Calculated properties

MgRuSn (I4mm)
functional: DFT (r2SCAN)
ε_2 at 0.5 eV excluding the intraband (Drude) term: 1.8
ε_2 at 0.75 eV excluding the intraband (Drude) term: 9.4
ε_2 at 1 eV excluding the intraband (Drude) term: 11
ε_2 at 1.25 eV excluding the intraband (Drude) term: 9.7
ε_2 at 1.5 eV excluding the intraband (Drude) term: 9.1
ε_2 at 2 eV excluding the intraband (Drude) term: 28

Mo1 Sb4 Zr1 (No. 8)
functional: DFT (r2SCAN)
ε_2 at 3 eV excluding the intraband (Drude) term: 20
ε_2 at 5 eV excluding the intraband (Drude) term: 14

Ni6 Ru1 W2 (No. 12)
functional: DFT (r2SCAN)
ε_2 at 3 eV excluding the intraband (Drude) term: 25
ε_2 at 5 eV excluding the intraband (Drude) term: 8.7

Al1 Ni5 Zn4 (No. 123)
functional: DFT (r2SCAN)
ε_2 at 0.5 eV excluding the intraband (Drude) term: 38
ε_2 at 0.75 eV excluding the intraband (Drude) term: 22
ε_2 at 1 eV excluding the intraband (Drude) term: 18
ε_2 at 1.25 eV excluding the intraband (Drude) term: 18
ε_2 at 1.5 eV excluding the intraband (Drude) term: 17
ε_2 at 2 eV excluding the intraband (Drude) term: 12

Al4 Au1 Ni1 (No. 123)
functional: DFT (r2SCAN)
ε_2 at 3 eV excluding the intraband (Drude) term: 17
ε_2 at 5 eV excluding the intraband (Drude) term: 5.3

Cu1 Ni3 Si2 Sr2 (No. 156)
functional: DFT (r2SCAN)
ε_2 at 3 eV excluding the intraband (Drude) term: 6.4
ε_2 at 5 eV excluding the intraband (Drude) term: 4.3

Ca1 Cu2 Si1 Zn1 (No. 44)
functional: DFT (r2SCAN)
ε_2 at 0.5 eV excluding the intraband (Drude) term: 24
ε_2 at 0.75 eV excluding the intraband (Drude) term: 13
ε_2 at 1 eV excluding the intraband (Drude) term: 17
ε_2 at 1.25 eV excluding the intraband (Drude) term: 18
ε_2 at 1.5 eV excluding the intraband (Drude) term: 26
ε_2 at 2 eV excluding the intraband (Drude) term: 17

Cu4 Pd1 Yb1 (No. 216)
functional: DFT (r2SCAN)
ε_2 at 3 eV excluding the intraband (Drude) term: 11
ε_2 at 5 eV excluding the intraband (Drude) term: 6.5